Simulation summary

crystal, space group, case, functional, remark, ballistic conductance per unit width for a Fermi level shift of -0.2 eV [G₀/nm], ballistic conductance per unit width for a Fermi level shift of -0.1 eV [G₀/nm], ballistic conductance per unit width for a Fermi level shift of +0.1 eV [G₀/nm], ballistic conductance per unit width for a Fermi level shift of +0.2 eV [G₀/nm]
hexagonal rhenium, P63/mmc, "freestanding (0001) thin film (t = 0.45 nm), 2-atomic-layer film with current flowing along [1-100] at 300 K", RPBE on rescaled r²SCAN geometries, not checked against measurements, 7.17, 7.08, 8.76, 7.98